We ran MS2 on monoclinic K2PtTeSe (C2/m, monoclinic) (remark: doubtful: it includes the strain energy of another functional's geometry) and found that its K2PtTe2–K2PtSe2 mixing energy (Immm endmembers as reference) is 15.80 meV/atom.